Calculated properties

r2SCAN+DMFT at 600 K with a fixed double counting, paramagnetic gives Ta2Cr3B4 in C2/m, no. 12 (double counting: fixed, bands: r2scan, kelvin: 600) a paramagnet's gap by DMFT of 0.0 eV, a mass enhancement by DMFT of 1.27, an electronic heat capacity coefficient γ by DMFT, per formula unit of 16.7 mJ/(mol K²), a paramagnet's largest lasting local moment along one axis by DMFT of 0.31 μB and a largest instantaneous local moment along one axis by DMFT of 1.91 μB.
PBEsol+DMFT at 600 K with U = 6.6 eV, J = 0.84 eV and a fixed double counting, paramagnetic predicts that MnCoCuGe2 in Pmma (u: 6.6, j: 0.84, double counting: fixed, bands: pbesol, kelvin: 600) has a paramagnet's gap by DMFT of 0.0 eV, a paramagnet's largest lasting local moment along one axis by DMFT of 2.43 μB and a largest instantaneous local moment along one axis by DMFT of 2.916 μB.
r2SCAN+DMFT at 600 K, paramagnetic gives Sc4TiN5 in C2/m (double counting: following, bands: r2scan, kelvin: 600) a paramagnet's gap by DMFT of 0.0 eV, a mass enhancement by DMFT of 1.06, an electronic heat capacity coefficient γ by DMFT, per formula unit of 4.0 mJ/(mol K²), a lasting local moment by DMFT of 0.03 μB and an instantaneous local moment by DMFT of 1.314 μB.
r2SCAN+DMFT at 600 K with a fixed double counting, paramagnetic predicts that low-temperature tetragonal MgTi2O4 (double counting: fixed, bands: r2scan, kelvin: 600) has a paramagnet's gap by DMFT of 0.0 eV, a lasting local moment by DMFT of 0.43 μB and an instantaneous local moment by DMFT of 1.349 μB.
PBEsol+DMFT at 600 K with a fixed double counting, paramagnetic gives Zr2Ru5Si3 in R-3m, no. 166 (double counting: fixed, bands: pbesol, kelvin: 600) a paramagnet's gap by DMFT of 0.0 eV, a lasting local moment by DMFT of 0.04 μB and an instantaneous local moment by DMFT of 1.435 μB.
PBEsol+DMFT at 600 K with a fixed double counting, paramagnetic gives V3Te2 in I4/mmm, no. 139 a paramagnet's gap by DMFT of 0.0 eV, a mass enhancement by DMFT of 1.47, an electronic heat capacity coefficient γ by DMFT, per formula unit of 17.4 mJ/(mol K²), a largest instantaneous local moment along one axis by DMFT of 2.06 μB and a paramagnet's largest lasting local moment along one axis by DMFT of 0.51 μB.
r2SCAN+DMFT at 600 K with a fixed double counting, paramagnetic gives TiPdAu2 in Pmmn, no. 59 a paramagnet's gap by DMFT of 0.0 eV, a mass enhancement by DMFT of 1.26, an electronic heat capacity coefficient γ by DMFT, per formula unit of 6.4 mJ/(mol K²), an instantaneous local moment by DMFT of 1.627 μB and a lasting local moment by DMFT of 0.26 μB.
PBEsol+DMFT at 600 K with a fixed double counting, paramagnetic predicts that Fe3Co in P4/mmm has a paramagnet's gap by DMFT of 0.0 eV, a largest instantaneous local moment along one axis by DMFT of 2.52 μB and a paramagnet's largest lasting local moment along one axis by DMFT of 2.13 μB.